How well do first-principles methods describe TiP (P63/mmc)?

### Lattice constant c
| source | value | notes |
|---|---|---|
| measured | 11.7 Å | AsTi type |
| DFT (PBE) | 11.71 Å | calculated |
| r2SCAN meta-GGA | 11.69 Å | calculated |
| DFT (PBEsol) | 11.62 Å | calculated |

### Lattice constant a
| source | value | notes |
|---|---|---|
| measured | 3.513 Å | TiAs type, 298 K |
| measured | 3.499 Å | AsTi type |
| DFT (PBE) | 3.496 Å | calculated |
| r2SCAN meta-GGA | 3.497 Å | calculated |
| DFT (PBEsol) | 3.454 Å | calculated |

### Formation energy
| source | value | notes |
|---|---|---|
| measured | -283 kJ/mol, or -1.47 eV/atom | formation enthalpy, hexagonal, 298 K |
| measured | -282.8 kJ/mol, or -1.466 eV/atom | formation enthalpy, 298 K |
| PET-MAD-S 1.6 (machine-learned potential) | -1.317 eV/atom | calculated |
| PET-OMat-S (machine-learned potential) | -1.204 eV/atom | calculated |
| DFT (PBE) | -1.217 eV/atom | calculated |
| r2SCAN+rVV10 | -1.333 eV/atom | calculated |
| RPBE | -1.188 eV/atom | calculated |
| r2SCAN meta-GGA | -1.314 eV/atom | calculated |
| DFT (PBEsol) | -1.278 eV/atom | calculated |
| MACE-MPA-0 (machine-learned potential) | -1.178 eV/atom | calculated |